Calculated properties

Within r2SCAN meta-GGA, CuAsTe in Pnma is found to have a B_0 of 60 GPa.

trigonal InSiTe₃ in No. 162 was studied in r²SCAN+rVV10, where its B_0 equals 27 GPa.

Within r2SCAN meta-GGA, tetragonal PdNiGe in No. 129 is found to have a B_0 of 177 GPa.

Experimentally, KPF6 (phase not stated) has a bulk modulus of 15 GPa. rhombohedral potassium hexafluorophosphate (KPF₆) in No. 148 was studied in r2SCAN meta-GGA, where its B_0 equals 22 GPa.

Within r2SCAN meta-GGA, tetragonal Nb₂CeSr₂N₆ in No. 139 is found to have a B_0 of 149 GPa.

Within r2SCAN meta-GGA, wurtz-stannite SnMnAg₂S₄ is found to have a B_0 of 56 GPa.

Within r²SCAN+rVV10, tetragonal SnBeAg₂Se₄ in No. 121 is found to have a B_0 of 59 GPa.

MgZn3Se4 in I-42m was studied in r2SCAN meta-GGA, where its B_0 equals 61 GPa.

rhombohedral CeB₂C in No. 166 was studied in r2SCAN meta-GGA, where its B_0 equals 156 GPa.

orthorhombic PdBa₂O₃ in No. 71 was studied in r2SCAN meta-GGA, where its B_0 equals 97 GPa.

orthorhombic ZnIr₄B₃ in No. 47 was studied in r2SCAN meta-GGA, where its B_0 equals 273 GPa.

Within r²SCAN+rVV10, orthorhombic Pd₄Sr₃As₄ in No. 47 is found to have a B_0 of 85 GPa.

K3FeAs2O6 in P-3m1 was studied in r²SCAN+U, where its B_0 equals 57 GPa.

Within r²SCAN+rVV10, Mg2SeS in R-3m is found to have a B_0 of 74 GPa.

Within r2SCAN meta-GGA, trigonal Sc₆MgSi₂S₁₄ in No. 143 is found to have a B_0 of 70 GPa.

Within r²SCAN+rVV10, trigonal InBiTe in No. 164 is found to have a B_0 of 24 GPa.

Tl2SnSe5 in I4/mcm was studied in r²SCAN+rVV10, where its B_0 equals 32 GPa.

Within r²SCAN+rVV10, triclinic Sn₂H₃CPO₃Cl₂ in No. 2 is found to have a B_0 of 18 GPa.

tetragonal Ta₂SrK₂O₇ in No. 139 was studied in r2SCAN meta-GGA, where its B_0 equals 111 GPa.

Within r2SCAN meta-GGA, monoclinic RuGaO₄ in No. 14 is found to have a B_0 of 225 GPa.

rhombohedral In₂MgSe₂S₂ in No. 166 was studied in r²SCAN+rVV10, where its B_0 equals 35 GPa.

Within r2SCAN meta-GGA, orthorhombic Ni₂W in No. 71 is found to have a B_0 of 277 GPa.

Ti2SnO6 in P-31m was studied in r²SCAN+U+rVV10, where its B_0 equals 226 GPa.

Within r²SCAN+U, Fe2GaO2(BO3) in Pbam is found to have a B_0 of 177 GPa.